First-principles data

formula & theory & remark & thermodynamic threshold (T = 0 K) [eV] \\
\hline
the gas-phase dissociative ionization e⁻ + TiHCl2 → TiCl2 + H⁺ + 2 e⁻ & r2SCAN-D4//ωB97X-D3(BJ) & not checked against measurements & 16.11 \\
gas-phase ion-pair formation e⁻ + MgEtCl → MgCl⁻ + C2H5⁺ + e⁻ & r2SCAN-D4//ωB97X-D3(BJ) & not checked against measurements & 9.00 \\
the gas-phase dissociative ionization e⁻ + SnH2(AsH3) → SnH2⁺ (as loosely held pieces) + AsH3 + 2 e⁻ & PBE0-D3(BJ)//ωB97X-D3(BJ) & not checked against measurements & 8.34 \\
gas-phase ion-pair formation e⁻ + AlEt2Cl → AlEt2⁺ + Cl⁻ + e⁻ & CCSD(T)//ωB97X-D3(BJ) & not checked against measurements & 7.81 \\
gas-phase dissociative electron attachment e⁻ + LaCl2(SMe) → LaCl(SMe)⁻ + Cl & PBE0-D3(BJ)//ωB97X-D3(BJ) & not checked against measurements & 4.32 \\
electron-impact cracking of MoCl$_2$Br gas to MoCl$_2$⁺ + Br + 2e⁻ & r2SCAN-D4//ωB97X-D3(BJ) & not checked against measurements & 11.98 \\
the gas-phase dissociative ionization e⁻ + WSCl4 → WCl4 + S⁺ + 2 e⁻ & PBE0-D3(BJ)//ωB97X-D3(BJ) & not checked against measurements & 14.40 \\
gas-phase ion-pair formation e⁻ + SnMe2I2 → SnMe2I⁺ + I⁻ + e⁻ & ωB97M-V//ωB97X-D3(BJ) & not checked against measurements & 6.63 \\